When a (1 1 0) slab of BaF<sub>2</sub> (Fm-3m) (cubic fluorite, top and bottom both Ba+F terminated, layer spacing 2.19 Å at the cleavage plane, slab thickness 15.3 Å, 1×1 cell, relaxed, Ba site at depth 2.06 Å relative to the top atom) is calculated with DFT (r2SCAN), the outward displacement from the bulk site is 0.07 Å, the lateral displacement from the bulk site is 0.00 Å, the Bader charge is 1.72 e and the shortest Ba-F distance is 2.64 Å.
When F in place of one Cu atom 1.2 Å below the Cu(110) surface (F relaxes off the site) is calculated with r²SCAN+rVV10 on rescaled rev-vdW-DF2 geometries (remark: the same calculation in rev-vdW-DF2 missed its lab check on pure metals), the substitution energy (F taken from gaseous HF minus ½ H2, Cu returned to solid Cu) is 0.17 eV and the segregation energy (from the like site 3.7 Å deep, negative if this site is favored) is -1.69 eV.
When a freestanding 2H-phase WSe<sub>2</sub> monolayer with two neighboring Se vacancies in the same Se plane is calculated with hybrid DFT (HSE06), the most stable charge with Fermi level in mid gap is 0.00 e, the highest stable charge is 0.00 e and the lowest stable charge is -1 e.
When a neutral Cl atom interacting with a neutral Cu atom in vacuum (lowest state found, E(AB) − E(A) − E(B)) is calculated with scalar-relativistic MP2 (remark: not checked against measurements), the interaction energy (0.5 Å apart) is 949.2 eV, the interaction energy (0.6 Å apart) is 522.1 eV, the interaction energy (0.7 Å apart) is 284.7 eV, the interaction energy (0.8 Å apart) is 162.2 eV, the interaction energy (0.9 Å apart) is 96.70 eV and the interaction energy (1 Å apart) is 59.44 eV.